DFT results

At the DFT (PBEsol) level, KAg2 (P63/mmc) shows a heat of formation of 0.1 eV/atom.

According to DFT (r2SCAN), AlRh7Ni6Ag2 (#121) (remark: doubtful: it includes the strain energy of another functional's geometry) has a heat of formation of 0.0 eV/atom.

At the hybrid DFT (HSE06) level, Ba2PtCu (#160) (remark: doubtful: it includes the strain energy of another functional's geometry) shows a heat of formation of -0.5 eV/atom.

According to r2SCAN+SOC, Ba5ZnIn2 (#55) (remark: doubtful: it includes the strain energy of another functional's geometry) has a heat of formation of -0.3 eV/atom.